Simulation summary

According to r2SCAN + spin-orbit coupling, V2Mo3Cr2 in C2/m has a magnetic anisotropy energy of 0.030 meV per magnetic atom.

At the r2SCAN with HSE06 band edges level, an aluminum-on-titanium antisite defect (Al$_{Ti}$) in rhombohedral MgAl$_2$TiO$_6$ in R3, rhombohedral (at the allowed chemical potentials that minimize its formation energy) shows a formation energy with Fermi level at valence band top (charge 0) of 1.59 eV.

At the r2SCAN+rVV10 shifted to the HSE06 gap level, Rb2Sc2UTe6 in C2/m shows a birefringence at 589 nm of 0.543.

According to r2SCAN meta-GGA, MnNiAl12 in Amm2 has a mean Bader charge (Mn) of -4.01 e.